DFT results

The Mg_In defect in cubic indium sesquioxide (In(C2) site, q = +1, without phonon-carrier scattering, n_def = 1e20 cm⁻³) was studied in r2SCAN + T-matrix and Boltzmann transport (remark: this method missed its lab check on dopants that give free carriers; the defect's scattering is probably a little low), where its phonon thermal conductivity at room temperature with defect-induced force-constant changes but no mass difference equals 11.6 W/mK.
Within r2SCAN+rVV10//rev-vdW-DF2, atomic Ni adsorbed on Al/Ni-terminated NiAl(110) precovered with 6.4 Al(CH3) per nm² (surface cell area 0.94 nm²) (remark: the same calculation in rev-vdW-DF2 missed its lab check on clean surfaces) is found to have a formation energy with respect to Ni(s) of -0.46 eV and a coverage-induced change in adsorption energy from the clean surface (positive if weaker) of -1.66 eV.
Within r2SCAN ΔSCF, the nearest metal to an H on metal at an O vacancy holding two H (charge 0) in amorphous InGaZnO4 (cooled at 3 K/ps) (remark: not checked against measurements; a learned potential made the glass; some sites include a lasting rearrangement of the glass) is found to have an In 3d core-level shift (CLS) from the mean In 3d BE of the defect-free film, maximum across the 5 sites that are In of 0.48 eV and a site-to-site variation (1σ) in the In 3d core-level shift across the 5 sites where the atom in question is In of 0.31 eV.
The reaction Zn* + 2 F* + CH3OH(g) → Zn vacancy + ZnF(OCH3)(g) + HF(g) at a top Zn atom (originally bonded to 5 F) on (110)-oriented ZnF2 surface (1.65 nm² surface cell) was studied in ωB97M-V//r2SCAN+rVV10 (remark: r2SCAN+rVV10 missed its lab check on which materials etch), where its overall energy of reaction per atom etched equals 4.24 eV.
The V_N–C complex in tetragonal dititanium nitride (Ti2N) in #136 (C at a site neighboring 6 Ti) was studied in PBEsol on rescaled r2SCAN geometries (remark: not checked against measurements; the lowest interstitial has a host atom off its site, which may take a high barrier to reach; in the undisturbed crystal it would dissolve less, bind to vacancies much more strongly and perhaps move faster), where its ZPE-uncorrected E_bind(C_i–vacancy) with attraction taken as positive equals 2.10 eV and its trapping energy of interstitial carbon at the vacancy (positive if trapping is favourable, including r2SCAN zero-point energy) equals 2.10 eV.
Within r2SCAN ΔSCF on r2SCAN+rVV10 geometries, an F atom (bonded to 3 Mo of the surface) of the adsorbed product of the step WF6 → WF5* + F* on O(2×1)/Mo(110) with threefold-hollow adsorption at θ_O = 0.5 (surface concentration Γ = 0.89 nm⁻²) (remark: not checked against measurements; the product may have lower forms) is found to have a ΔBE(F 1s) vs. F bonded to W in WF6(g) (adsorbate-free surface work function Φ added) of -3.95 eV, a F 1s BE shift, initial-state part (adsorbate-free surface WF added, reference: F bonded to W in gas-phase WF6) of -0.79 eV and a final-state term of ΔBE(F 1s) vs. F bonded to W in gas-phase WF6, after adding the work function Φ of the adsorbate-free surface of -3.16 eV.
The reaction [C4H9O3P]H* + MoF6 → [C4H9O3P]MoF5* + HF at a full inhibitor layer of butylphosphonic acid (bound by BuPO3H2 → PC4H10O3* + ½ H2; 5.6 per nm²), less one molecule per cell, on clean (100) surface of TiN (1.78 nm² supercell) was studied in rev-vdW-DF2//r2SCAN+rVV10 (remark: not checked against measurements; from a constrained structure, not a true saddle; the top may be a constrained point on the way into the layer), where its ETS relative to the separated reactants equals -0.93 eV.
Within r2SCAN ΔSCF on HSE06 geometries, a Si atom (bonded to 4 O at 1.60 to 1.63 Å; 6.2 Å into the amorphous SiO2 from the interface) in a stack of SiO2/Si(110) system with nitrogen incorporation (remark: atoms' shifts narrowly missed their lab check; one small model of the interface; the frozen core made Si's shifts 12% too large in test molecules; includes this model's interface dipole) is found to have a core-level shift (CLS) of Si 2p from its mean binding energy at interior sites of the silicon layer of 4.02 eV.
Within HSE06-D3(BJ)//r2SCAN+rVV10, the reaction O-H* + SiMe3(OMe) → O-SiMe3* + MeOH (SiMe3(OMe) = methoxytrimethylsilane) on a-Al2O3 slab with 7.2 surface OH per nm² (1.11 nm² supercell) (remark: not checked against measurements; one patch of a glass that a learned potential made; the slab has a lower form) is found to have a ΔE_rxn (separated reactants → adsorbed products) of -0.65 eV, a reaction energy between isolated reactants and isolated products of 0.00 eV, an energy of the separated products relative to the separated reactants, with surface annealing of -0.11 eV and a byproduct desorption energy, E_des of 0.66 eV.
an isolated pair of neutral Pd atoms (lowest electronic state found, relative to the separate atoms) was studied in scalar-relativistic MP2 (remark: not checked against measurements), where its two-body interaction energy at 1.6 Å separation equals 12.62 eV, its two-body interaction energy at 1.8 Å separation equals 3.788 eV, its two-body interaction energy at 2 Å separation equals 0.542 eV, its two-body interaction energy at 2.2 Å separation equals -0.121 eV and its two-body interaction energy at 2.4 Å separation equals -0.350 eV.
Within ωB97M-V without VV10//ωB97X-D3(BJ), gaseous SnF(NH2) (name: amidofluorotin) (remark: not checked against measurements) is found to have a rotationally averaged electronic polarisability in the static limit of 7.50 Å^3.
Within LAK ΔSCF on r2SCAN geometries, an In atom (neighbours O at 2.08, 2.13, 2.14, 2.16 and 2.62 Å; nearest metal Zn at 3.02 Å; 2.49 Å from the defect) at interstitial H (charge +1; as a hydroxyl; nearest metals Zn at 2.3 Å, Zn at 2.4 Å, Zn at 2.4 Å, In at 2.5 Å and Zn at 2.6 Å) in amorphous oxide with a metal composition of In:Ga:Zn = 1:1:4 (remark: not checked against measurements; a learned potential made the glass; includes a lasting rearrangement of the glass; without the cell's charged background, about 0.2 eV higher per unit of positive charge) is found to have an In 3d binding energy relative to the average for indium in the defect-free film of 0.77 eV.
The etch step (*Ge)SiCl3 → *GeCl + SiCl2(g) (SiCl2 leaving; once the site has reacted with 2 HCl) on Si0.5Ge0.5(100)-(2×1), with one Cl on each dimer atom (at the Si that starts bonded to Cl at 2.03, Cl at 2.03, Cl at 2.04 and Ge at 2.43 Å, whose 2.03 Å bond breaks, whose 2.43 Å bond breaks, 1.22 nm² cell) was studied in rev-vdW-DF2//r2SCAN+rVV10 (remark: r2SCAN+rVV10 missed its lab check on barriers; includes the strain of a crowded layer; may include the relief of strain in an etched pit; one random arrangement of the alloy), where its reverse barrier from the adsorbed products equals 0.39 eV.
Within DD-RSH-CAM, the Ni_i defect in aluminium antimonide (AlSb) is found to have a r_min(Ni–Al), charge state q = +1 of 2.62 Å, a r_min(Ni–Al), charge state q = 0 of 2.56 Å and a r_min(Ni–Al), charge state q = -1 of 2.49 Å.
fluorine interstitial (F_i) in a-In-Ga-Zn-O with In:Ga:Zn = 2:3:1 (q = -1, fluoride, d(F–Ga) = 1.91 Å, d(F–Zn) = 2.02 Å, 2.05 Å) was studied in r2SCAN (remark: a learned potential made the glass), where its highest harmonic wavenumber of the defect with the host atoms frozen equals 478 cm-1 and its Bader charge on that F atom equals -0.80 e.
Within ωB97M-V without VV10//ωB97X-D3(BJ), gaseous LuMe (name: methyllutetium) (remark: not checked against measurements) is found to have a rotationally averaged electronic polarisability in the static limit of 17.5 Å^3.